First-principles data

Compound  Case  Functional  Remark  Harmonic vibrational frequency (intensity-weighted average) [cm-1]
hydroxylated (101) face of α-cristobalite SiO<sub>2</sub> with 4.9 OH nm⁻² present as single silanols  band of the Si-O stretch of OH bonded to Si (mixed with the bend of OH bonded to Si; motion of the slab's own bonds; the higher in wavenumber of 2 such; 5 modes per cell) at the reacting site before the step B-O-H* + HfCl4 → B-O-HfCl3* + HCl (earlier: BCl3 binds at O-H and loses Cl as HCl, then H2O replaces the grafted group's Cl with OH, releasing HCl (twice)), 1.6 nm² cell  r²SCAN+rVV10  such values missed their lab check in r2SCAN+rVV10  953